With r2SCAN+rVV10, we obtain for the (11-1) facet of Cu2HgSSiTe3 (Cm) (outermost layer half a plane of Hg, subsurface S and, on the other side, outermost layer half a plane of Hg, subsurface Te) a mean specific surface energy of 0.49 J/m2 and a directionally averaged mean tensile surface stress f of -0.4 N/m.
With r2SCAN, we obtain for the (100) facet of Mg23Sr6 (Fm-3m) (outermost layer half a plane of Mg, subsurface 4 Mg and Sr and, on the other side, outermost layer half a plane of Mg, subsurface Sr4Mg3) a mean specific surface energy of 0.73 J/m2 and a directionally averaged mean tensile surface stress f of 0.2 N/m.
Calculations on the (0001) surface of Ba6Ru3O14 (P3) (ending in half a plane of O over 3 Ba and, on the other side, ending in half a plane of O over 3 O) with r2SCAN yield a mean specific surface energy of 0.47 J/m2 and a directionally averaged mean tensile surface stress f of 0.2 N/m.
Calculations on the (001) surface of CaAu4Si2 (Cmmm) (ending in Au2Si2 over CaAu2 and, on the other side, ending in CaAu2 over Au2Si2) with r2SCAN yield a mean specific surface energy of 0.93 J/m2 and a directionally averaged mean tensile surface stress f of 2.5 N/m.
Calculations on the (001) facet of AuBi2La (P4/nmm) (outermost layer La, subsurface Bi and, on the other side, outermost layer 2 Bi, subsurface La) with r2SCAN+rVV10 yield a mean specific surface energy of 0.87 J/m2 and a directionally averaged mean tensile surface stress f of 0.1 N/m.
With r2SCAN, we obtain for the (001) surface of Hf4Al11Si (Pmmm) (ending in 2 Al over Al and, on the other side, ending in HfAl over 2 Al) a mean specific surface energy of 1.79 J/m2 and a directionally averaged mean tensile surface stress f of 0.3 N/m.
Calculations on the (001) facet of In3MgSr (I-4m2) (outermost layer half a plane of Sr, subsurface In) with r2SCAN yield a mean specific surface energy of 0.80 J/m2 and a directionally averaged mean tensile surface stress f of 0.9 N/m.
With r2SCAN, we obtain for the (011) facet of In5Mg6Sn (Immm) (outermost layer half a plane of Mg, subsurface Sn and, on the other side, outermost layer half a plane of Mg, subsurface In, Mg, In, Mg, In, Mg, In, Mg and In) a mean specific surface energy of 0.67 J/m2 and a directionally averaged mean tensile surface stress f of 0.6 N/m.
Calculations on the (001) facet of GePt3 (C2/m) (outermost layer Pt, subsurface 2 Pt and, on the other side, outermost layer Ge, subsurface 2 Pt) with r2SCAN yield a mean specific surface energy of 1.70 J/m2 and a directionally averaged mean tensile surface stress f of 2.8 N/m.
Calculations on the (001) facet of Au2GaMgSr (I-4m2) (outermost layer Sr, subsurface Au and, on the other side, outermost layer Au, subsurface MgGa) with r2SCAN yield a mean specific surface energy of 0.98 J/m2 and a directionally averaged mean tensile surface stress f of 0.2 N/m.
Calculations on the (11-20) facet of CCrTi (P-62m) (outermost layer Cr, subsurface 2 Ti and, on the other side, outermost layer 2 Cr, subsurface 3 C) with r2SCAN yield a mean specific surface energy of 2.47 J/m2 and a directionally averaged mean tensile surface stress f of 4.5 N/m.
Calculations on the (011) facet of La2PdPt (Amm2) (outermost layer La, subsurface Pd and, on the other side, outermost layer La, subsurface Pt) with r2SCAN yield a mean specific surface energy of 1.12 J/m2 and a directionally averaged mean tensile surface stress f of 1.3 N/m.
With r2SCAN, we obtain for the (001) facet of Al5CoMn4 (P4/mmm) (outermost layer Al, subsurface Mn, Al and Co and, on the other side, outermost layer Mn, subsurface Al, Mn, Al, Mn, Al and Co) a mean specific surface energy of 1.94 J/m2 and a directionally averaged mean tensile surface stress f of 0.4 N/m.
With r2SCAN, we obtain for the (011) facet of Ba6Ge5N2 (Pmmn) (outermost layer Ge, subsurface N and, on the other side, outermost layer Ge, subsurface Ge and BaGe) a mean specific surface energy of 0.71 J/m2 and a directionally averaged mean tensile surface stress f of 0.3 N/m.
Calculations on the (111) facet of NiSc2 (Fd-3m) (outermost layer 3 Sc, subsurface Ni and, on the other side, outermost layer Ni, subsurface 3 Sc) with r2SCAN yield a mean specific surface energy of 1.43 J/m2 and a directionally averaged mean tensile surface stress f of 1.5 N/m.
With r2SCAN+rVV10, we obtain for the (10-11) facet of Bi2S6SnSr (R3) (outermost layer half a plane of S, subsurface Sn and, on the other side, outermost layer half a plane of S, subsurface Bi, S and S) a mean specific surface energy of 0.62 J/m2 and a directionally averaged mean tensile surface stress f of 0.2 N/m.
With r2SCAN, we obtain for the (221) facet of cuprite red copper oxide (outermost layer half a plane of Cu, subsurface O) a mean specific surface energy of 0.84 J/m2 and a directionally averaged mean tensile surface stress f of 0.7 N/m.
With r2SCAN, we obtain for the (001) facet of Ba10Cu5O17 (P-1) (outermost layer O, subsurface Ba (out of BaO) and Cu and, on the other side, outermost layer BaO, subsurface O (out of BaO) and Cu) a mean specific surface energy of 0.79 J/m2 and a directionally averaged mean tensile surface stress f of 0.4 N/m.
With r2SCAN, we obtain for the (101) facet of CuNiScSi2 (I-4m2) (outermost layer Sc, subsurface Ni and, on the other side, outermost layer Cu, subsurface Si) a mean specific surface energy of 1.85 J/m2 and a directionally averaged mean tensile surface stress f of 0.3 N/m.
With r2SCAN, we obtain for the (100) facet of CuZr3 (P4/mmm) (outermost layer ZrCu, subsurface 2 Zr and, on the other side, outermost layer 2 Zr, subsurface ZrCu) a mean specific surface energy of 1.92 J/m2 and a directionally averaged mean tensile surface stress f of 2.2 N/m.
Calculations on the (100) surface of CuAg5 (P4/mmm) (ending in CuAg2 over 3 Ag and, on the other side, ending in 3 Ag over CuAg2) with r2SCAN yield a mean specific surface energy of 1.13 J/m2 and a directionally averaged mean tensile surface stress f of 0.9 N/m.
Calculations on the (0001) facet of AlHoNi (P-62m) (outermost layer Ho3Ni, subsurface Ni2Al3 and, on the other side, outermost layer Ni2Al3, subsurface Ho3Ni) with r2SCAN yield a mean specific surface energy of 1.70 J/m2 and a directionally averaged mean tensile surface stress f of 1.2 N/m.
Calculations on the (100) facet of AgCr4InSe8 (F-43m) (outermost layer half a plane of Ag, subsurface 2 Se) with r2SCAN yield a mean specific surface energy of 0.50 J/m2, an energy of occupied surface states above the valence band maximum of 0.24 eV and a directionally averaged mean tensile surface stress f of 0.4 N/m.
With r2SCAN, we obtain for the (110) surface of Ta3B2 (P4/mbm) (ending in half a plane of Ta over 2 Ta and, on the other side, ending in half a plane of Ta over B) a mean specific surface energy of 3.76 J/m2 and a directionally averaged mean tensile surface stress f of 4.0 N/m.